DFT results

According to HSE06, tetragonal indium orthophosphate (I-4, tetragonal) has a calculated E<sub>g</sub> (direct) of 5.673 eV.
At the PBEsol level, rhombohedral Ni<sub>2</sub>Ru<sub>5</sub>(10-11) (R-3m, rhombohedral) (11.4 Å thick layer) shows an E<sub>vac</sub> − E<sub>F</sub> of 4.87 eV.
At the PET-MAD-S 1.6 (machine-learned potential) level, In6AlGaAs2Sb6 (Cm) shows a bulk elastic modulus of 47 GPa.
According to r2SCAN, a neutral V<sub>Nb</sub> center (site 1 of 5) in monoclinic Nb<sub>7</sub>TaAsP<sub>7</sub> (P2, monoclinic) (32-atom host supercell) has a DOS near E<sub>F</sub> (about ±0.4 eV) of 0.385 states/eV per atom.
According to r2SCAN, a La<sub>Lu</sub> center in cubic lutetium polonide (Fm-3m, cubic) (1 out of 16) has a substitution energy E<sub>sub</sub> of -1.34 eV.
At the AM05 level, a Mo<sub>Ti</sub> center (3-fold site) in rhombohedral Ti<sub>4</sub>Hf<sub>4</sub>C<sub>5</sub> (R3m, rhombohedral) (with 25% molybdenum) shows a DOS near E<sub>F</sub> (about ±0.4 eV) of 0.371 states/eV per atom.
According to PBEsol, tetragonal Ga<sub>3</sub>ZnCa (I-4m2, tetragonal) has a formation energy from the elements of -0.40 eV per atom.
According to TASK, tetragonal AlZnCuPd(110) (P4mm, tetragonal) (6.4 Å thick layer) (remark: doubtful) has a DOS near E<sub>F</sub> (about ±0.2 eV) of 0.351 states/eV per atom.